DFT results

According to r²SCAN, N on O's site in amorphous InGaZnO4 (cooled at 270 K/ps) (charge -1, as a nitride ion, with N bonded to Zn at 1.86 Å, Zn at 1.94 Å, In at 2.05 Å, In at 2.15 Å) (remark: a learned potential made the glass) has a highest harmonic vibrational frequency of the defect atoms (host fixed) of 735 1/cm and a Bader charge q_Bader of that N of -1.51 e.